Computed values

bare Ir(111), C atom (bonded to H and 2 C, and to Ir of the surface; one of 6 alike) of intact adsorbed benzene, coverage 0.98 per nm²; r2SCAN ΔSCF on r2SCAN+rVV10 geometries (remark: its lab check passed, but had no case like this); Fermi-referenced C 1s XPS binding energy calibrated to a single measured peak: 284.25 eV
hydroxylated alpha-phase Al₂O₃ (0001) with 15.3 × 10¹⁴ bridging OH groups per cm², C atom (in a molecule with no bond to the surface; bonded to 3 H and C; one of 2 alike) of intact adsorbed acetylacetone (enol), surface concentration Γ = 0.73 nm⁻²; HSE06 ΔSCF on r2SCAN+rVV10 geometries; C 1s binding energy (referenced to the vacuum level of the adsorbate-free surface, calibrated to one measured line): 289.87 eV
Ru(0001), with a quarter layer of O in hcp hollows (2×2), C atom (bonded to 2 H, N and C; C-N 1.46 Å, C-C 1.51 Å; one of 2 alike) of intact adsorbed NEt3, coverage 0.99 per nm²; RPBE ΔSCF on r2SCAN+rVV10 geometries (remark: its lab check passed, but had no case like this); Fermi-referenced C 1s XPS binding energy calibrated to a single measured peak: 285.41 eV
gaseous N,N'-dimethylacetamidine (HMe-amd), C atom (bonded to 3 H and N; the lower in binding energy of 2 such), molecule in vacuo; r2SCAN ΔSCF on r2SCAN+rVV10 geometries; carbon 1s ionisation energy referred to the vacuum level and calibrated against one measured line: 290.86 eV; ΔBE(C 1s) vs. gas-phase CH₄ (reference C bonded to 4 H): 0.02 eV; C 1s initial-state shift vs. C bound to 4 H in CH₄(g): 0.65 eV; final-state contribution to the C 1s core-level shift relative to C bonded to 4 H in gas-phase CH₄: -0.63 eV
(2×1)-reconstructed Si(100) surface with one Si–OH and one Si–H per dimer, all Si–OH on the same side of the row, C atom (in C6H16HfN2; bonded to 2 H, N and C; one of 2 alike) of the adsorbed product of the step O-H* + O-Hf(NEtMe)3* → (O)2Hf(NEtMe)2* + HNEtMe (earlier: Hf(NEtMe)4 binds at O-H and loses NEtMe as HNEtMe), surface concentration Γ = 0.85 nm⁻²; HSE06 ΔSCF on r2SCAN+rVV10 geometries (remark: its lab check passed, but had no case like this; the product may have lower forms); C 1s binding energy (referenced to the vacuum level of the adsorbate-free surface, calibrated to one measured line): 290.34 eV
hydroxylated monoclinic HfO₂(1̄11) surface (2.3 terminal OH/nm², 2.3 bridging OH/nm²), C atom (in C4H10O3P; bonded to 2 H and 2 C; one of 2 alike) of reacted BuPO3H2 (split into C4H10O3P (on Hf) and H (on O)), surface concentration Γ = 0.76 nm⁻²; r2SCAN ΔSCF on r2SCAN+rVV10 geometries (remark: its lab check passed, but had no case like this; other products may be lower); C 1s binding energy (referenced to the vacuum level of the adsorbate-free surface, calibrated to one measured line): 290.47 eV
SiO₂ (amorphous, Si-CH₃ coverage 4.1 nm⁻²), C atom (in a molecule with no bond to the surface; bonded to 3 H and S) of intact adsorbed MeSO3H, surface concentration Γ = 0.69 nm⁻²; HSE06 ΔSCF on r2SCAN+rVV10 geometries (remark: its lab check passed, but had no case like this; one small patch, and a learned potential made the glass); C 1s binding energy (referenced to the vacuum level of the adsorbate-free surface, calibrated to one measured line): 290.25 eV
gaseous isopropanol (iPrOH), C atom (bonded to H, O and 2 C), molecule in vacuo; PBEsol ΔSCF on r2SCAN+rVV10 geometries; carbon 1s ionisation energy referred to the vacuum level and calibrated against one measured line: 292.31 eV; ΔBE(C 1s) vs. gas-phase CH₄ (reference C bonded to 4 H): 1.47 eV
clean Mo(110) surface, C atom (bonded to 3 H and O; one of 4 alike) of intact adsorbed Hf(OMe)4, surface concentration Γ = 0.89 nm⁻²; r2SCAN ΔSCF on r2SCAN+rVV10 geometries (remark: its lab check passed, but had no case like this); Fermi-referenced C 1s XPS binding energy calibrated to a single measured peak: 286.11 eV
amorphous Si₃N₄ with areal densities of 4.3 × 10¹⁴ NH₂/cm² and 4.3 × 10¹⁴ NH/cm², C atom (in CH3; bonded to 3 H, and to Si of the surface) of reacted InMe3 (split into C2H6In (on N) and CH3 (on Si)), surface concentration Γ = 0.86 nm⁻²; HSE06 ΔSCF on r2SCAN+rVV10 geometries (remark: its lab check passed, but had no case like this; one small patch, and a learned potential made the glass; the surface is metastable, as it has a lower form; other products may be lower); C 1s binding energy (referenced to the vacuum level of the adsorbate-free surface, calibrated to one measured line): 288.31 eV
clean NiSi(010) surface (indexed in Pnma with b as the shortest axis), C atom (bonded to 3 H and Al, and to Ni of the surface; C-Al 2.14 Å, C-surface Ni 2.15 Å) of intact adsorbed AlMe3, surface concentration Γ = 0.89 nm⁻²; PBEsol ΔSCF on r2SCAN+rVV10 geometries (remark: its lab check passed, but had no case like this; the thin slab distorts; the surface is metastable, as it has a lower form; at best metastable, as a reacted form is lower); Fermi-referenced C 1s XPS binding energy calibrated to a single measured peak: 283.86 eV
bare TiN (100) substrate, C atom (bonded to 3 H and C; one of 2 alike) of intact adsorbed acetylacetone (enol), surface concentration Γ = 0.86 nm⁻²; r2SCAN ΔSCF on r2SCAN+rVV10 geometries (remark: its lab check passed, but had no case like this; the hole is probably overscreened in this small cell); Fermi-referenced C 1s XPS binding energy calibrated to a single measured peak: 285.34 eV